Calculated properties

F20In3NO2RbSc3 in Pm / r²SCAN / formation enthalpy -3.1 eV/atom